Computed values

crystal & symmetry & system & functional & remark & result \\
\hline
gaseous TaCl5(NCMe) & - & name: (acetonitrile)pentachlorotantalum & ωB97X-D3(BJ) & - & zero-point vibrational energy 1.479 eV \\
Si$_3$Ti$_5$ & P6$_3$/mcm & Ti substituting for Si and paired with an Si self-interstitial, energetically most favorable configuration among those sampled & RPBE + dilute-defect thermodynamics & not checked against measurements & apparent defect formation energy at 300 °C, stoichiometric composition 2.50 eV; Arrhenius formation energy at 300 °C in Si-rich material (0.2 at.% excess Si) 3.37 eV; Arrhenius formation energy at 300 °C in Ti-rich material (0.2 at.% excess Ti) 1.95 eV \\
monoclinic HfO$_2$ & P2$_1$/c & point defect Fe$_{Hf}$, charge -1, spin 5/2, about C1 symmetry, nucleus: O with 1 Fe at 1.97 Å and 2 Hf at 2.05 to 2.11 Å, 1.97 Å from the atom with the most spin & DFT-HSE06 & - & l = 1 component of the spin population in the atom's PAW sphere 0.110 electrons \\
rutile TiO2 & P42/mnm & Cu on Ti's site, with the pure elements as reservoirs & r2SCAN with HSE06 band edges & not checked against measurements & formation energy (E$_F$ = E$_g$/2) 8.36 eV; thermodynamically stable charge state at E$_F$ = E$_{VBM}$ + E$_g$/2 -2 e \\